DFT results

1. HfTiO4 (space group P2/c), (11-1) surface: r²SCAN surface energy γ 1.05 J/m^2
2. triclinic Bi$_{14}$PdBr$_{16}$(1 $\bar{1}$ 0) surface (space group P$\bar{1}$): r2SCAN+rVV10 surface energy γ 0.17 J/m^2
3. Tl2SrO2 (space group R-3m), (0001) surface: r²SCAN surface energy γ 0.07 J/m^2
4. orthorhombic strontium scandate(1 3 1) surface (space group Cmcm): r²SCAN surface energy γ 1.11 J/m^2
5. C14 ZrAl2 (space group P63/mmc), (11-21) surface: r²SCAN surface energy γ 1.83 J/m^2
6. LiCuSnS3 (space group Cc), (021) surface: r²SCAN (remark: may be polar) surface energy γ 0.51 J/m^2
7. rhombohedral Ge$_{28}$Sb$_3$(12$\bar{3}$2) surface (space group R3m): r2SCAN+rVV10 surface energy γ 1.13 J/m^2
8. orthorhombic Rh$_3$SbTe$_2$(1 9 0) surface (space group Cmcm): r2SCAN+rVV10 (remark: perhaps lowered by a distortion) surface energy γ 0.91 J/m^2
9. orthorhombic NiAl$_2$GeO$_6$(1 3 0) surface (space group Pna2$_1$): r2SCAN+U surface energy γ 1.57 J/m^2
10. tetragonal AgAu$_2$TaSe$_4$(1 0 0) surface (space group P$\bar{4}$2m): r2SCAN+rVV10 surface energy γ 0.42 J/m^2
11. orthorhombic OsSeS(0 1 1) surface (space group Pmn2$_1$): r²SCAN (remark: may be polar) surface energy γ 1.33 J/m^2
12. rhombohedral Ni$_3$IrSe$_8$(10$\bar{1}$1) surface (space group R$\bar{3}$): r²SCAN surface energy γ 0.49 J/m^2
13. TmAlO$_3$ perovskite(1 2 0) surface: r²SCAN surface energy γ 1.95 J/m^2
14. rhombohedral Al$_4$RhF$_{15}$(11$\bar{2}$0) surface (space group R$\bar{3}$c): r²SCAN surface energy γ 1.11 J/m^2
15. tetragonal PbGeO$_4$(2 1 1) surface (space group I4$_1$/a): r²SCAN surface energy γ 0.99 J/m^2
16. trigonal Fe$_2$Ga$_3$(01$\bar{1}$1) surface (space group P$\bar{3}$m1): r²SCAN surface energy γ 1.38 J/m^2